Simulation summary

We ran r2SCAN+rVV10 on rev-vdW-DF2 geometries on an ordered monolayer of the silanetriol C12H25F3O3Si (O-H* + R-Si(OH)3 → O-Si(OH)2R* + H2O, R = 12,12,12-trifluorododecyl) on OH/NH-terminated β-Si₃N₄(0001) (6.0 and 6.0 nm⁻², respectively) (remark: not checked against measurements; the silanes aren't cross-linked; the uncoated surface has a lower, rebuilt form; a small difference, which magnifies errors) and found that its reaction energy per additional molecule as coverage goes from 2.00 to 4.00 nm⁻² (negative if favourable) is -0.8 eV.
When an ordered monolayer of the amine C4H11N (R-NH2 → RNH2*, R = butyl) on bare TiN(100) is calculated with r2SCAN+rVV10 on rev-vdW-DF2 geometries (remark: not checked against measurements; a small difference, which magnifies errors), the reaction energy per additional molecule as coverage goes from 3.20 to 3.74 nm⁻² (negative if favourable) is -0.8 eV and the reaction energy per additional molecule as coverage goes from 3.74 to 4.48 nm⁻² (negative if favourable) is -1.0 eV.
When an ordered monolayer of the thiol C8H18S (R-SH → RS* + ½ H2, R = octyl) on clean Ta-terminated θ-TaN(0001) is calculated with BEEF-vdW on rev-vdW-DF2 geometries (remark: not checked against measurements; the uncoated surface has a lower, rebuilt form; a small difference, which magnifies errors), the reaction energy per additional molecule as coverage goes from 3.84 to 4.48 nm⁻² (negative if favourable) is -2.9 eV and the reaction energy per additional molecule as coverage goes from 4.48 to 5.38 nm⁻² (negative if favourable) is -1.1 eV.
When an ordered monolayer of the alcohol C8H18O (R-OH → RO* + ½ H2, R = octyl) on pristine (111) facet of Pt is calculated with r2SCAN+rVV10 on rev-vdW-DF2 geometries (remark: not checked against measurements; a small difference, which magnifies errors), the reaction energy per additional molecule as coverage goes from 3.75 to 4.28 nm⁻² (negative if favourable) is 0.5 eV and the reaction energy per additional molecule as coverage goes from 4.28 to 5.00 nm⁻² (negative if favourable) is -0.7 eV.
When an ordered monolayer of the phosphonic acid C6H7O3P (R-PO(OH)2 → RPO3H* + ½ H2, R = phenyl) on bare WC(0001), ending in W is calculated with rev-vdW-DF2 (remark: not checked against measurements; a small difference, which magnifies errors), the reaction energy per additional molecule as coverage goes from 3.42 to 3.90 nm⁻² (negative if favourable) is -4.5 eV and the reaction energy per additional molecule as coverage goes from 3.90 to 4.55 nm⁻² (negative if favourable) is -4.8 eV.
When an ordered monolayer of the thiol C18H38S (R-SH → RS* + ½ H2, R = octadecyl) on bare Al(111) is calculated with r2SCAN+rVV10 on rev-vdW-DF2 geometries (remark: not checked against measurements; a thicker slab binds a little more weakly; a small difference, which magnifies errors), the reaction energy per additional molecule as coverage goes from 3.63 to 4.15 nm⁻² (negative if favourable) is -1.8 eV and the reaction energy per additional molecule as coverage goes from 4.15 to 4.84 nm⁻² (negative if favourable) is -2.4 eV.
When an ordered monolayer of the alcohol C8H18O (R-OH → RO* + H*, R = octyl, H* on a surface anion) on bare rutile TiO₂(110) is calculated with rev-vdW-DF2 (remark: not checked against measurements; sensitive to the slab's thickness; a small difference, which magnifies errors; at one density or more, protons moved, so the layer isn't quite the equation's product), the reaction energy per additional molecule as coverage goes from 2.61 to 3.49 nm⁻² (negative if favourable) is -2.1 eV and the reaction energy per additional molecule as coverage goes from 3.49 to 5.23 nm⁻² (negative if favourable) is -0.8 eV.
We ran r2SCAN+rVV10 on rev-vdW-DF2 geometries on an ordered monolayer of the carboxylic acid C8H8O2 (R-COOH → RCOO* + ½ H2, R = benzyl) on pristine (110) facet of Ta (remark: not checked against measurements; a small difference, which magnifies errors; at one density or more, a carboxylate has bent over, and binds through its carbon too) and found that its reaction energy per additional molecule as coverage goes from 3.72 to 4.35 nm⁻² (negative if favourable) is -2.7 eV and its reaction energy per additional molecule as coverage goes from 4.35 to 5.21 nm⁻² (negative if favourable) is -1.4 eV.
We ran rev-vdW-DF2 on an ordered monolayer of the phosphonic acid C18H39O3P (R-PO(OH)2 → RPO3H* + H*, R = octadecyl, H* on a surface anion) on alpha-phase Al₂O₃ with a clean exposed (11̄02) plane (remark: not checked against measurements; a small difference, which magnifies errors; at one density or more, protons moved, so the layer isn't quite the equation's product) and found that its reaction energy per additional molecule as coverage goes from 2.74 to 4.11 nm⁻² (negative if favourable) is -5.7 eV.
We ran rev-vdW-DF2 on an ordered monolayer of the silanetriol C4H12O3Si (O-H* + R-Si(OH)3 → O-Si(OH)2R* + H2O, R = butyl) on hydroxylated monoclinic ZrO2(-111), with 4.5 bridging OH per nm² (remark: not checked against measurements; the silanes aren't cross-linked; a small difference, which magnifies errors; at one density or more, includes a rearrangement of the surface; at one density or more, protons moved, so the layer isn't quite the equation's product) and found that its reaction energy per additional molecule as coverage goes from 2.25 to 4.51 nm⁻² (negative if favourable) is -0.9 eV.
We ran optB88-vdW on rev-vdW-DF2 geometries on an ordered monolayer of the thiol C6HF5S (R-SH → RS* + ½ H2, R = pentafluorophenyl) on pristine (110) face of NiAl (remark: not checked against measurements; a small difference, which magnifies errors) and found that its reaction energy per additional molecule as coverage goes from 2.89 to 3.46 nm⁻² (negative if favourable) is -1.7 eV and its reaction energy per additional molecule as coverage goes from 3.46 to 4.33 nm⁻² (negative if favourable) is -0.9 eV.
We ran BEEF-vdW on rev-vdW-DF2 geometries on an ordered monolayer of the amine C10H6F17N (R-NH2 → RNH2*, R = 1H,1H,2H,2H-perfluorodecyl) on pristine (0001) facet of Co (remark: not checked against measurements; a small difference, which magnifies errors) and found that its reaction energy per additional molecule as coverage goes from 2.72 to 3.17 nm⁻² (negative if favourable) is -0.9 eV and its reaction energy per additional molecule as coverage goes from 3.17 to 3.81 nm⁻² (negative if favourable) is -1.5 eV.
We ran r2SCAN+rVV10 on rev-vdW-DF2 geometries on an ordered monolayer of the thiol C6HF5S (R-SH → RS* + H*, R = pentafluorophenyl, H* on a surface anion) on bare rutile SnO₂(110) (remark: not checked against measurements; sensitive to the slab's thickness; a small difference, which magnifies errors) and found that its reaction energy per additional molecule as coverage goes from 1.86 to 2.33 nm⁻² (negative if favourable) is -1.9 eV and its reaction energy per additional molecule as coverage goes from 2.33 to 3.11 nm⁻² (negative if favourable) is -1.7 eV.
We ran rev-vdW-DF2 on an ordered monolayer of the thiol C11H22S (R-SH → RS* + ½ H2, R = undec-10-enyl) on bare Ag(111) (remark: not checked against measurements; without the metal adatoms that real thiolates bind; a small difference, which magnifies errors) and found that its reaction energy per additional molecule as coverage goes from 3.97 to 4.63 nm⁻² (negative if favourable) is -1.6 eV and its reaction energy per additional molecule as coverage goes from 4.63 to 5.56 nm⁻² (negative if favourable) is -0.9 eV.
We ran BEEF-vdW on rev-vdW-DF2 geometries on an ordered monolayer of the alcohol C10H5F17O (R-OH → RO* + H*, R = 1H,1H,2H,2H-perfluorodecyl, H* on a surface anion) on bare monoclinic HfO2(001) (remark: not checked against measurements; the surface may rebuild to a lower form; a small difference, which magnifies errors; at one density or more, the reference surface relaxed to a lower form) and found that its reaction energy per additional molecule as coverage goes from 1.90 to 2.53 nm⁻² (negative if favourable) is -1.3 eV.
When an ordered monolayer of the sulfonic acid C6H6O3S (R-SO3H → RSO3* + ½ H2, R = phenyl) on pristine (111) facet of Ni is calculated with r2SCAN+rVV10 on rev-vdW-DF2 geometries (remark: not checked against measurements; a small difference, which magnifies errors), the reaction energy per additional molecule as coverage goes from 3.21 to 3.85 nm⁻² (negative if favourable) is -2.0 eV and the reaction energy per additional molecule as coverage goes from 3.85 to 4.81 nm⁻² (negative if favourable) is -2.2 eV.
When an ordered monolayer of the amine C4H11N (R-NH2 → RNH2*, R = butyl) on pristine (101̄0) face of AlN is calculated with r2SCAN+rVV10 on rev-vdW-DF2 geometries (remark: not checked against measurements; a small difference, which magnifies errors; at one density or more, protons moved, so the layer isn't quite the equation's product), the reaction energy per additional molecule as coverage goes from 2.59 to 3.24 nm⁻² (negative if favourable) is -2.4 eV and the reaction energy per additional molecule as coverage goes from 3.24 to 4.32 nm⁻² (negative if favourable) is -2.6 eV.
We ran optB88-vdW on rev-vdW-DF2 geometries on an ordered monolayer of the sulfonic acid C6H6O3S (R-SO3H → RSO3* + H*, R = phenyl, H* on a surface anion) on pristine (110) face of RuO₂ (remark: not checked against measurements; r2SCAN+rVV10's magnetism here may be an artefact; a small difference, which magnifies errors; at one density or more, without spin, though the layer may be magnetic) and found that its reaction energy per additional molecule as coverage goes from 2.55 to 3.40 nm⁻² (negative if favourable) is -1.6 eV.
We ran BEEF-vdW on rev-vdW-DF2 geometries on an ordered monolayer of the thiol C6H6S (R-SH → RS* + ½ H2, R = phenyl) on bare CoSi2(111), ending in a Si-Co-Si trilayer (remark: not checked against measurements; a small difference, which magnifies errors) and found that its reaction energy per additional molecule as coverage goes from 3.28 to 4.10 nm⁻² (negative if favourable) is -0.5 eV.